Computed values

Formula, Theory, Remark, Result
amorphous In0.59Ge0.28Zn0.13O1.58, r²SCAN+rVV10, a learned potential made the glass, density ρ 6.120 g/cc; Young's modulus of elasticity 99.6 GPa; average coordination number of the cations 5.21; average bond distance 2.049 Å; formation energy E_f -1.76 eV/atom
amorphous AlYOx (Al:Y = 80:20), r²SCAN+rVV10, a learned potential made the glass, density ρ 3.600 g/cc; Young's modulus of elasticity 128 GPa; average coordination number of the cations 4.85; average bond distance 1.942 Å; formation energy E_f -3.35 eV/atom
amorphous Si95N5 at 2.297 g/cm³, r²SCAN+rVV10, a learned potential made the glass, Young's modulus of elasticity 118 GPa; average bond distance 2.320 Å; formation energy E_f 0.183 eV/atom; pressure P -1.0 GPa
amorphous La0.95Si0.05Ox, r2SCAN, a learned potential made the glass, static dielectric constant 26.3
amorphous Hf0.43Al0.38La0.19O1.72, r2SCAN, a learned potential made the glass, static dielectric constant 15.5
amorphous Ge47Sn14S24Te15, r²SCAN with HSE06's shift, a learned potential made the glass, index of refraction (n) for 1550 nm light 4.390
amorphous Zn72In28 oxide, r²SCAN with HSE06's shift, a learned potential made the glass, index of refraction (n) for 633 nm light 2.167
amorphous In0.59Al0.33Si0.08O1.54, r²SCAN with HSE06's shift, a learned potential made the glass, index of refraction (n) for 633 nm light 1.918
amorphous Hf0.83Sc0.17Ox, r²SCAN with HSE06's shift, a learned potential made the glass, calculated Tauc gap 5.60 eV; index of refraction (n) for 633 nm light 2.078
amorphous Si87Ca13 oxynitride with 43% N, r2SCAN, a learned potential made the glass, static dielectric constant 6.91
amorphous Te0.51Se0.32As0.17, r²SCAN with HSE06's shift, a learned potential made the glass, index of refraction (n) for 1550 nm light 4.268
amorphous GeTiOx (Ge:Ti = 68:32), r²SCAN+rVV10, a learned potential made the glass, density ρ 3.752 g/cc; Young's modulus of elasticity 59.0 GPa; average coordination number of the cations 4.36; average bond distance 1.789 Å; formation energy E_f -2.20 eV/atom
amorphous Ga15Si9Ge7Te69, HSE06, a learned potential made the glass, calculated electronic band gap ignoring tail states 1.30 eV
amorphous Se0.7As0.23Si0.07, r²SCAN with HSE06's shift, a learned potential made the glass, index of refraction (n) for 1550 nm light 2.645
amorphous Al50Y50 oxynitride with 29% N, r²SCAN with HSE06's shift, a learned potential made the glass, calculated Tauc gap 4.12 eV; index of refraction (n) for 633 nm light 1.999
amorphous Sn0.35Zn0.27Al0.2Ga0.18O1.54, r²SCAN with HSE06's shift, a learned potential made the glass, index of refraction (n) for 633 nm light 1.939